Computed values

Formula & System & Theory & Remark & Transition level above valence band of monoclinic HfO2 (+4/+3) [eV] \\
\hline
defect complex V_O + 2 H near the heterointerface of a monoclinic HfO₂(001) film on amorphous SiO₂ & 0.2 Å from interface 1, on the monoclinic HfO₂ side & HSE06 & one site in one model; one charge is only metastable; the passivant doesn't stay bonded at the defect; the defect moves or rebonds away from this site; a nearby site is lower; a lower state of another sort isn't counted; this method missed its lab check & 5.80 \\